According to r2SCAN+rVV10, tetragonal TaZr2Ge2 in P4/mbm, no. 127 has an elongation of the equilibrium crystal shape of 1, a particle flatness (Wulff model) of 1.01, an average surface energy of the equilibrium crystal shape of 2.29 J m-2, a 5 nm particle formation energy of -0.489 eV atom⁻¹ and a degree of sphericity of the equilibrium crystal habit of 0.96.